Calculated properties

According to DFT-HSE06, the complex formed by beryllium substituting for boron and a nitrogen-site vacancy in c-boron nitride (charge +1, spin 1/2, about C3v symmetry, nucleus: B with 4 N at 1.55 to 1.60 Å, 2.4 Å from the atom with the most spin, mean of 6 alike) has a nuclear quadrupole coupling constant of ¹¹B of 0.62 MHz, an asymmetry parameter η of 0.27, a local spin population from Voronoi analysis of 0.006 electrons, an atomic s spin population ρs (PAW sphere) of 0.001 electrons and a p-orbital spin population in the atom's PAW sphere of 0.004 electrons.